Calculated properties

B3LYP-D4/C-PCM with no outer waters gives [YF5(H2O)]2− in water (S = 0 state in an octahedral environment) a length of the shortest Y–F bond of 2.149 Å, a max. Y-F bond distance of 2.185 Å and an Y–OH₂ distance of 2.502 Å.